Simulation summary

tetragonal Ni<sub>4</sub>Zn<sub>3</sub>Al in I4/mmm
functional: HSE03
density of states N(E) averaged over approximately E<sub>F</sub> ± 0.2 eV: 0.301 states/eV per atom

orthorhombic ordered Si<sub>0.5</sub>Ge<sub>0.5</sub> in Imm2, (001) plane strained biaxially by -0.8%
functional: r2SCAN
E<sub>strain</sub>: 1.595 meV per atom
average in-plane stress (σ<sub>xx</sub> + σ<sub>yy</sub>)/2 (tensile > 0): -1.333 GPa

tetragonal RuS<sub>2</sub> in P4<sub>2</sub>/mnm
functional: HSE06
enthalpy of formation: -0.33 eV atom⁻¹
expt.: RuS2 (Pa-3): formation enthalpy -47 kcal/mol (298 K)

monoclinic In<sub>3</sub>AlNP<sub>3</sub> in Cm, +1.8% shear, axes [001] and [010]
functional: GFN1-xTB (tight binding)
min. optical phonon freq. at Γ (imag. as negative): 42.30 cm-1